{"compound": "Mo", "space_group": "Im-3m", "system": "W-C pair (W on Mo's site and interstitial C), 108-site supercell, 1.96 Å apart, sharing 4 host neighbours, C beside 5 Mo", "method": "PBEsol on rescaled r2SCAN geometries", "remark": "not checked against measurements", "binding energy (positive if they attract) [eV]": -0.096}
{"compound": "hexagonal Ru", "space_group": "P63/mmc", "system": "Ti-Cl pair (Ti on Ru's site and Cl off-centre on a vacant Ru site), 96-atom host supercell", "method": "RPBE on rescaled r2SCAN geometries", "remark": "the same calculation in r2SCAN missed its lab check on indium's pairs in Cu and Ag; may include binding to the vacancy beside Cl", "binding energy (of the most stable configuration found, positive if they attract) [eV]": 0.340}
{"compound": "Al single atom on pristine 1H-phase MoTe₂ monolayer, free-standing", "method": "rev-vdW-DF2 on r2SCAN+rVV10 geometries", "remark": "the same calculation in r2SCAN+rVV10 missed its lab check; at its deepest site the atom has taken the place of one Mo, which it pushed off", "binding energy (at its deepest site, against the free atom, positive if bound) [eV]": 1.57}
{"compound": "Cu", "space_group": "Fm3̄m", "system": "Co_Cu–Ti_Cu defect pair, 4.39 Å pair in a 108-site cell, parent sites 4.37 Å apart, 2 host atoms common to both first shells", "method": "r²SCAN", "remark": "this method missed its lab check on indium's pairs in Cu and Ag; a lower filling of the d orbitals may be missing", "binding energy (positive if they attract) [eV]": 0.015}
{"compound": "Co", "space_group": "Fm-3m", "system": "Mn-O pair (Mn on Co's site and interstitial O), 108-site supercell, 3.98 Å apart, sharing 1 host neighbour, O beside 6 Co, parallel moments", "method": "PBEsol on rescaled r2SCAN geometries", "remark": "not checked against measurements", "binding energy (positive if they attract) [eV]": -0.023}
{"compound": "CuAl₂", "space_group": "I4/mcm", "system": "Si_Cu + C_i defect complex, θ-phase, 96 lattice sites per supercell, pair distance 3.22 Å, sharing no host neighbours, C sitting next to 4 Al atoms", "method": "PBEsol on rescaled r2SCAN geometries", "remark": "not checked against measurements; the lone Si has another site of nearly the same energy; may not be converged with the k-mesh", "binding energy (positive if they attract) [eV]": 0.003}
{"compound": "one Ag atom on free-standing pristine monolayer 1H-MoS2, at 2% biaxial tension", "method": "rev-vdW-DF2 on r2SCAN+rVV10 geometries", "remark": "the same calculation in r2SCAN+rVV10 missed its lab check", "binding energy (at its deepest site, against the free atom, positive if bound) [eV]": 0.67}
{"compound": "one Ta atom on free-standing monolayer 1H-MoSe2 with a vacancy of one Mo and three of its Se neighbours (cut from the upper face)", "method": "r2SCAN+rVV10", "remark": "this method missed its lab check", "binding energy (at its deepest site, against the free atom, positive if bound) [eV]": 9.38, "energy relative to the free atom (at the transition state for passing through) [eV]": -8.10, "energy relative to bulk Ta (at its deepest site) [eV]": -1.07, "energy relative to bulk Ta (at the transition state for passing through) [eV]": 0.20, "energy relative to an adatom on the pristine sheet (at its deepest site) [eV]": -6.87, "energy relative to an adatom on the pristine sheet (at the transition state for passing through) [eV]": -5.59}